First-principles data

[transition-state theory on RPBE//r2SCAN+rVV10] bare InP(111)A(2×2) slab, reaction Ga(CH3)3(g) → Ga(CH3)2* + CH3* (dissociative adsorption; Ga(CH3)2 goes to the P atom and CH3 to the In atom) at two bonded surface atoms (bare In and bare P), 1.80 nm² cell (remark: r2SCAN+rVV10 missed its lab check on barriers): decadic logarithm of the rate per available site in 1/s, from the gas phase over the barrier, at 1 Torr and 400 °C = -4.9, decadic logarithm of the rate per available site in 1/s, from the gas phase over the barrier, at 1 Torr and 550 °C = -4.1, decadic logarithm of the rate per available site in 1/s, from the gas phase over the barrier, at 1 Torr and 700 °C = -3.5
[TASK] substitutional Al on the Si site with added H near the SiO₂/Si(001) interface, 3.6 Å into the Si from interface 1 (remark: one site in one model; shallow levels aren't counted): most stable charge state over the full Si bandgap = 0.00 e
[rev-vdW-DF2//r2SCAN+rVV10] slab of AlN(101̄0) with one OH adsorbed at each top-layer Al site and one H at each top-layer N site, etch step *Al + *NH + HF(g) + H2O(g) → *Al-F + *NH-H + H2O(g) (HF splitting its H-F bond over Al and NH, with H2O as the proton's relay), 0.93 nm² cell (remark: not checked against measurements; other bonds change too; the surface is metastable, as it has a lower form): ΣE(isolated products) − ΣE(isolated reactants) = -0.79 eV
[r2SCAN ΔSCF on r2SCAN+rVV10 geometries] bare Ir(111) slab, C atom (in C2H6Al; bonded to 3 H and Al, and to Ir of the surface) of the adsorbed product of the step AlHMe2 → AlMe2* + H*, coverage 0.98 per nm² (remark: not checked against measurements; the product may have lower forms): core-level C 1s binding-energy shift (relative to C bonded to 3 H and Al in gaseous AlHMe2, after adding the adsorbate-free surface's work function) = -0.50 eV, initial-state part of the C 1s shift (relative to C bonded to 3 H and Al in gaseous AlHMe2, after adding the adsorbate-free surface's work function) = 2.48 eV, final-state (screening) part of the C 1s shift (relative to C bonded to 3 H and Al in gaseous AlHMe2, after adding the adsorbate-free surface's work function) = -2.98 eV